crystal, symmetry, case, functional, result
ScBi3S6, P21/m, "(010) surface, 7.7 Å film", HSE06, ionization energy 5.93 eV
PdTeSe, P21/m, "(010) surface, 7.8 Å film", PET-OMat-S (machine-learned potential), surface energy 0.57 J/m²
tetragonal lanthanum zinc germanide LaZnGe, No. 119, -, PBEsol, volume 22.3 Å³ per atom
anti-NiAs-type niobium nitride, -, "substitutional arsenic impurity at the niobium site, 1-in-24 replacement", r2SCAN, density of states within about 0.4 eV of the Fermi level 0.200 states/eV per atom